{"compound": "monoclinic HfO2", "space_group": "P21/c", "system": "La on Hf's site next to W on Hf's site, charge -2, spin 3/2, about C1 symmetry, nucleus: Hf with 7 O at 2.04 to 2.23 Å, 3.35 Å from the atom with the most spin", "method": "hybrid DFT (HSE06)", "remark": "hardly checked against measurements for such a metal; the isotropic part lacks core polarization", "principal ¹⁷⁷Hf hyperfine value (smallest in size) [MHz]": 4.43, "principal ¹⁷⁷Hf hyperfine value (middle in size) [MHz]": 4.76, "principal ¹⁷⁷Hf hyperfine value (largest in size) [MHz]": 4.87}